Calculated properties

formula	case	functional	remark	dissociation energy ΔE_diss (intact molecule → two hydroxyls) [eV]
one water molecule incorporated either molecularly or dissociatively (two OH) in amorphous GaZnO of composition Ga:Zn = 5:1	at a site beside a void where it rests at charge 0 as a whole molecule, with O bonded to Ga at 1.96 Å	HISS	a learned potential made the glass; not checked against measurements, and a related check on crystals missed; one site in one model	0.44